Simulation summary

According to MACE-MPA-0 (machine-learned potential), a neutral titanium vacancy defect (14-fold site) in Ti₄Fe₅Al (space group P4/mmm, tetragonal) (40-atom cell, from the pure elements) has a ΔEf of 3.9 eV.